Computed values

| formula | symmetry | case | method | remark | result |
|---|---|---|---|---|---|
| indium phosphide (InP) | #216 | in shear on (110) along [1-10], other stresses relaxed | r²SCAN | - | shear stress (true) at 1.4% applied shear strain 0.31 GPa; shear stress (true) at 3.5% applied shear strain 0.77 GPa; shear stress (true) at 7% applied shear strain 1.52 GPa; shear stress (true) at 10.5% applied shear strain 2.23 GPa; shear stress (true) at 14% applied shear strain 2.87 GPa; shear stress (true) at 17.5% applied shear strain 3.44 GPa |
| aqueous-phase reaction of F⁻ with the gallium silicate model cluster Si(OH)₃–OGa(OH)₂(H₂O) that breaks the Si–O bond | - | 3 further explicit waters, etchant at 1 mol/L, associative path | PBE0-D3(BJ)/SMD//B3LYP-D4 | this method missed its lab check; includes the metal's uptake of water; the metal may hold too few waters; forms with a further bridge, which can be much lower, were left out | ΔG of the reactant complex vs. separated reactants (25 °C) -22.1 kJ mol⁻¹; Gibbs free energy change at 25 °C from the separated reactants to transition state 1 (Si-F bond-forming step) 53.9 kJ mol⁻¹; relative Gibbs energy of the intermediate adduct (25 °C, separated reactants taken as zero) 4.7 kJ mol⁻¹; G(TS2) − G(separated reactants) for the Si–O bond-breaking step at 25 °C 12.1 kJ mol⁻¹; G(product complex) − G(separated reactants) at 25 °C -18.7 kJ mol⁻¹ |
| gaseous VI4 | - | name: vanadium tetraiodide | ωB97M-V without VV10//ωB97X-D3(BJ) | not checked against measurements | mean static electronic polarisability 28.1 Å3 |
| Ge(110), with one H on each top Ge atom | - | etch step (*Ge)(*GeH)2GeH + HF(g) + NH3(g) → (*Ge)(*GeH)2GeF + H2(g) + NH3(g) (HF replacing H, with NH3 as the proton's relay), 1.36 nm² cell | HSE06-D3(BJ)//r2SCAN+rVV10 with a ωB97M-V cluster correction | r2SCAN+rVV10 missed its lab check on barriers | forward barrier from the adsorbed state 1.67 eV; ETS (relative to separated reactants) 0.86 eV; E(TS) − E(adsorbed products) 1.49 eV |
| gas-phase reaction Ga(NMe2)2(OiPr) → Ga(NMe2)2 + OiPr | - | - | a collision-limit estimate on CCSD(T)//PBE0-D3(BJ) | not checked against measurements | log10 of the upper limit to the high-pressure-limit rate constant (s⁻¹) at 200 °C -23.8; log10 of the upper limit to the high-pressure-limit rate constant (s⁻¹) at 300 °C -16.1; log10 of the upper limit to the high-pressure-limit rate constant (s⁻¹) at 400 °C -10.8 |
| gas-phase reaction GaMe2(StBu) → GaMe2(SH) + Me2C=CH2 | - | - | CCSD(T)//PBE0-D3(BJ) | not checked against measurements | ΔH^‡(298 K), single step 247.4 kJ mol⁻¹ |
| α-cristobalite SiO2(101) with 4.9 single silanols per nm² | - | reaction O-Ta(NMe2)4* + H → O-Ta(NMe2)3* + HNMe2 (ligand's removal by a hydrogen atom; following O-H* + Ta(NMe2)5 → O-Ta(NMe2)4* + HNMe2; the grafted Ta is bonded to one O of the surface), 1.63 nm² cell | RPBE//r2SCAN+rVV10 | not checked against measurements; an electron probably moves on adsorption; the surface has already gained unpaired spins | ΔE_ads before reaction (negative if bound) -0.59 eV |
| amorphous indium gallium zinc oxide with an atomic ratio of In:Ga:Zn = 2:1:2 | - | In atom (bonded to 5 O and 1 H; to 6 O without the defect; 2.24 Å from the defect) at an O vacancy holding one H (charge +1; as H on metal; the missing O was bonded to 2 In and 2 Zn; nearest metals Zn at 1.8 Å, Zn at 1.9 Å, In at 2.2 Å, In at 2.6 Å and Ga at 3.4 Å) | r²SCAN | such values missed their lab check, which had only other elements; a learned potential made the glass | ¹¹⁵In NMR quadrupolar coupling parameter C_Q -202 MHz; ηQ 0.79 |
| one Ir adatom on Ir(111) with substitutional Cr at x = 0.25 in the first atomic layer | - | - | r2SCAN+rVV10 | not checked against measurements; the program warned about an electronic state; the added element's arrangement is assumed | surface migration energy by the hopping mechanism, easiest direction 0.211 eV |
| amorphous In-Ga mixed oxide with a molar In-to-Ga ratio of 2:1 | - | O atom (neighbours Ga at 1.90 Å (which has 4 O), In at 2.04 Å (4 O), In at 2.21 Å (6 O), In at 2.48 Å (6 O); 3.36 Å from the defect) at an O vacancy (charge +1; the missing O was bonded to 3 In and 1 Ga; nearest metals In at 1.9 Å, In at 2.1 Å, Ga at 2.2 Å, In at 2.7 Å and Ga at 3.3 Å) | r²SCAN | not checked against measurements; a learned potential made the glass; this form is never the stable one in HSE06 | A_iso(¹⁷O) -44.7 MHz; smallest-magnitude principal value of the ¹⁷O hyperfine tensor -34.8 MHz; principal ¹⁷O hyperfine coupling constant of intermediate magnitude -34.8 MHz; ¹⁷O hyperfine tensor eigenvalue of greatest magnitude -64.4 MHz |
| isolated slab with 6 metal-atom layers built from bulk antipolar Pbca Hf₀.₅Zr₀.₅O₂ in the (010) orientation | - | indexed on a 10.0 × 5.2 × 5.1 Å cell, Hf and Zr in alternate planes, at +1.5% biaxial strain, bare | one-shot HSE06 on r2SCAN+rVV10 orbitals and geometries | not checked against measurements; the k-mesh can miss a band edge | ionisation energy I measured to the upper of the slab's two vacuum levels 8.91 eV; lower of the two faces' vacuum levels minus the valence band edge energy 8.86 eV; electron affinity of the surface with the higher vacuum level 4.07 eV; electron affinity of the surface with the lower vacuum level 4.03 eV; calculated band gap Eg (counting any surface states) 4.84 eV |
| amorphous indium gallium zinc oxide with an atomic ratio of In:Ga:Zn = 2:2:1 | - | O atom (bonded to 2 In and 1 Ga; to 1 In and 2 Ga without the defect; 3.32 Å from the defect) at interstitial H (charge -1; as a hydroxyl; nearest metals Zn at 2.5 Å, In at 2.6 Å, In at 2.6 Å, Zn at 2.9 Å and Ga at 3.0 Å) | r²SCAN | not checked against measurements; a learned potential made the glass; metals trap two of the electrons, and in HSE06 such forms are almost never as stable as charge +1; includes a lasting rearrangement of the glass; without the cell's charged background, about 0.2 eV higher per unit of positive charge; with the core hole its sign may differ | initial-state O 1s core-level binding energy shift relative to the O average in the defect-free film -0.65 eV; initial-state oxygen 1s core-electron binding energy minus that of the same atom without the defect -0.99 eV |